Simulation summary

r2SCAN predicts that PSi2Ti3Zr3 [P-62m] has an atomic volume of 17.2 A^3/atom.
r2SCAN+D3(BJ)-ATM gives ordered K0.25Rb0.75F2 [Immm] (remark: doubtful: the average over energy may be far from the value at the Fermi level itself, and can even change the other way) a N(E) within ~0.4 eV of E_F of 0.871 states/eV per atom.
PBEsol gives NaS2Sb [Pm] a bulk modulus K of 29 GPa.
PBEsol gives CaO6Sc2Zr [R-3] a bulk modulus K of 140 GPa.